First-principles data

[TPSS] B4PBiSb2 (space group Pmm2): N(E) within ~0.2 eV of EF = 0.021 states/eV per atom
[r²SCAN] Pu3Si2 (space group P4/mbm): N(E) within ~0.2 eV of EF = 1.238 states/eV per atom, degree of spin polarisation around EF = 78.43 %, largest local spin magnetic moment μ_spin = 5.493 μB
[OFR2] OsRuRh8 (space group P2/m): N(E) within ~0.2 eV of EF = 1.176 states/eV per atom
[r²SCAN] HfNbCoSi₂ (space group C2/m, No. 12), +3% biaxial (010) strain at constant perpendicular cell length: N(E) within ~0.2 eV of EF = 0.589 states/eV per atom, ΔE vs. the undeformed cell = 35.00 meV/atom, average in-plane normal stress (+ tensile, − compressive) = 11.66 GPa